Computed values

formula	symmetry	functional	remark	result	experiment
Ga3O3(PO4)	R3m, rhombohedral	DFT-PBE	-	theoretical density 4.62 g/cm^3; E_coh 4.98 eV/atom	density 4.843 g/cm³ (trigonal, calculated from X-ray cell)
SmPdTl	P-62m, hexagonal	DFT-PBEsol	4f moments left out	magnetization M 0.00 μB per atom	-
CsAu3SbP	R3m, rhombohedral	DFT-HSE06	-	magnetization M 0.00 μB per atom	-
CoMnF6	R-3	r²SCAN+U	-	frozen-geometry energy gain of ferromagnetic over antiparallel order 4.2 meV per magnetic atom; Δ(E_↑↓ − E_↑↑) per 1% increase in cell volume 1.12 meV per magnetic atom; relative volume excess of the ferromagnetic state over the antiparallel spin state 1.18 %; ratio of magnetic moment magnitudes, parallel to antiparallel spin order 1.00; magnitude of the change in the energy difference between parallel and antiparallel spin configurations on 1% volume expansion 1.12 meV per magnetic atom; abs(ΔV/V) required for degeneracy of the parallel and antiparallel spin configurations 1.4 %	-